Calculated properties

W_Ga near the a-Al2O3/a-InGa3Zn2O8 interface, 6.3 Å into the amorphous InGa3Zn2O8 from interface 1
functional: HSE
remark: one site in one model; shallow levels aren't counted; includes a wider rearrangement of the stack
stable charge with the Fermi level at the VBM of amorphous InGa3Zn2O8: 3 e
stable charge with the Fermi level at the CBM of amorphous InGa3Zn2O8: 2 e

NH* + O* → OH* + N* on Ir(211)
functional: r²SCAN+rVV10//rev-vdW-DF2
remark: not checked against measurements
reaction energy (each species adsorbed separately): 0.07 eV

the reaction CHCHC(O)CHC* + O* → CCHC(O)CHC* + OH* on Ru(0001)
functional: harmonic transition-state theory on r²SCAN+rVV10//rev-vdW-DF2
remark: the same calculation in rev-vdW-DF2 missed its lab check on barriers
log10 of the forward rate constant in s⁻¹ (200 °C, per site at unit coverages): -2.7
log10 of the forward rate constant in s⁻¹ (300 °C, per site at unit coverages): 0.1
log10 of the forward rate constant in s⁻¹ (400 °C, per site at unit coverages): 2.1
log10 of the backward rate constant in s⁻¹ (300 °C, per site at unit coverages): 4.0

atomic O on bare beta-Ga2O3(010), coverage 0.73 per nm²
functional: rev-vdW-DF2//r²SCAN+rVV10
remark: not checked against measurements; its spin isn't that in which it was relaxed; the gap nearly closes, so it's sensitive to the cell and method; the surface is metastable, as it has a lower form
adsorption energy (negative if bound): -3.11 eV
adsorption energy (against half a free O2 molecule): -0.03 eV

amorphous oxide of In and Zn in the atomic ratio 1:5, O atom (bonded to 1 In and 3 Zn at 1.92 to 2.13 Å) (the higher in coupling of 2 such), defect-free, quenched sample 2
functional: r²SCAN
remark: such values missed their lab check; a learned potential made the glass
quadrupole coupling C_Q of ¹⁷O: 2.83 MHz
field-gradient asymmetry η: 0.54

CuAl2 (space group I4/mcm), free-standing 0.6 nm diameter [100] nanowire, 12 atoms per repeat, as Al8Cu4
functional: RPBE on rescaled r²SCAN geometries
remark: partly reconstructed from the ideal cut
density of states at the Fermi level: 0.503 states/(eV atom)

(0001) surface of β-Si3N4 with 6.0 NH2 nm⁻² and 6.0 NH nm⁻², etch step (*N)2(*NH)Si(NH2) + HF(g) → (*N)2SiF(NH2)···*NH2 (HF adding across the Si-N back bond (to *NH), with a neighbouring group of the surface as the proton's relay), 1.50 nm² cell
functional: r²SCAN+rVV10
remark: this method missed its lab check on barriers
activation barrier (from the adsorbed state): 1.30 eV
transition-state energy (relative to the separated reactants): 0.50 eV
reverse barrier: 0.28 eV

Si(111) surface with each topmost Si atom bonded to one H atom, etch step (*Si)GeHF2 + HF(g) → *SiH + GeHF3(g) (HF breaking the last Ge-Si back bond), 1.15 nm² cell
functional: transition-state theory on rev-vdW-DF2//r²SCAN+rVV10
remark: r2SCAN+rVV10 missed its lab check on barriers
log10 of the rate of crossing the barrier in s⁻¹ (from the gas at 1 Torr, per free site, 25 °C): -20.6
log10 of the rate of crossing the barrier in s⁻¹ (from the gas at 1 Torr, per free site, 250 °C): -10.7
log10 of the rate of crossing the barrier in s⁻¹ (from the gas at 1 Torr, per free site, 600 °C): -5.3
log10 of the rate constant of crossing the barrier in s⁻¹ (from the adsorbed state, 25 °C): -16.2
log10 of the rate constant of crossing the barrier in s⁻¹ (from the adsorbed state, 250 °C): -4.2
log10 of the rate constant of crossing the barrier in s⁻¹ (from the adsorbed state, 600 °C): 2.2

co-substituted Mg/Hf pair on two Al sites at the 180° ferroelectric domain wall parallel to (11-20) in wurtzite AlN, the armchair inversion boundary, charge 0, defect at (0.333, 0.667, 0) and (-0.333, 0.333, -0.5) of the non-polar parent's cell, one defect per 107 Å² of wall, wall moving held flat
functional: LDA on r²SCAN+rVV10 geometries
remark: not checked against measurements
highest overall climb for the wall to pass the defect (easier direction): 1.999 eV
highest overall climb for the wall to pass the defect (harder direction): 2.050 eV
barrier for the same area of wall without the defect: 1.946 eV

amorphous In-Ga-Zn oxide (In:Ga:Zn = 5:1:6), O atom (bonded to 2 In and 1 Zn; 3.30 Å from the defect) at an O vacancy (charge 0; the missing O was bonded to 1 In, 1 Ga and 2 Zn; nearest metals Ga at 1.7 Å, In at 1.8 Å, Zn at 1.9 Å, Zn at 2.8 Å and Zn at 2.9 Å)
functional: r²SCAN
remark: such values missed their lab check; a learned potential made the glass
quadrupole coupling C_Q of ¹⁷O: 3.96 MHz
field-gradient asymmetry η: 0.52

the gas-phase dissociative electron attachment e⁻ + CuCp → Cu⁻ + Cp
functional: ωB97M-V//ωB97X-D3(BJ)
remark: not checked against measurements
thermochemical threshold energy at 0 K: 1.29 eV

α-cristobalite SiO2(101) with 4.9 Q³ silanols/nm², N atom (in C9H17N2O3Zr; bonded to 2 C and Zr; accepting an H bond from O; one of 2 alike) of the adsorbed product of the step O-Zr(C5H5)(NMe2)2* + O3 → O-Zr(C5H5)(NMe2)(NMeCH2-OOOH)* (earlier: ZrCp(NMe2)3 binds at O-H and loses NMe2 as HNMe2), coverage 0.61 per nm²
functional: r²SCAN on r²SCAN+rVV10 geometries
remark: the product may have lower forms
Bader charge of N (ground state): -1.30 e
Bader charge of N (with the core hole, counting its charge): -1.21 e
adsorbate's gain of Bader electrons with the core hole (which overstates the charge transfer): 0.16
range of the initial-state N 1s shifts over the like atoms (highest less lowest): 0.11 eV

amorphous In-Ga-Zn-O (In:Ga:Zn = 1:3:2), H atom (of a hydroxyl; nearest O at 0.968 and 2.35 Å; its O has Ga at 1.85 Å (which has 4 O), Zn at 2.12 Å (5 O)) at interstitial H (charge +1; as a hydroxyl; nearest metals Ga at 2.4 Å, Zn at 2.5 Å, Zn at 2.8 Å, Zn at 2.9 Å and Zn at 2.9 Å)
functional: LAK on r²SCAN geometries
remark: such values missed their lab check, which had only other elements; a learned potential made the glass
quadrupole coupling C_Q of ²H: 0.290 MHz
field-gradient asymmetry η: 0.08

Mg-Si co-doped wurtzite Al0.67Sc0.33N with 8.33% Mg and 8.33% Si on the cation sites, stress-free, one quasi-random Al24Sc16Si4Mg4N48 cell
functional: GGA-PBEsol
remark: the same calculation in r2SCAN+rVV10 missed its lab check
optical permittivity perpendicular to c: 5.43
optical permittivity along c: 5.76

gaseous [BiBr3]2
functional: PBE0-D3(BJ)
shortest Bi-Br distance (centre to ligand): 2.592 Å
longest Bi-Br distance (centre to ligand): 3.481 Å
intrinsic atomic orbital charge on the central Bi: 0.97 e
Bader charge on the central Bi: 1.41 e
distance between the two central atoms: 4.085 Å

gas-phase ligand exchange Ir(EtCp)(chd) + AlCl3 → Ir(chd)Cl + Al(EtCp)Cl2, chd: 1,3-cyclohexadiene
functional: ωB97M-V//ωB97X-D3(BJ)
remark: not checked against measurements
reaction enthalpy at 298 K: 158.6 kJ/mol
Gibbs energy of reaction at 100 °C and 1 bar: 147.8 kJ/mol
Gibbs energy of reaction at 200 °C and 1 bar: 145.2 kJ/mol
Gibbs energy of reaction at 300 °C and 1 bar: 142.7 kJ/mol
Gibbs energy of reaction at 400 °C and 1 bar: 140.2 kJ/mol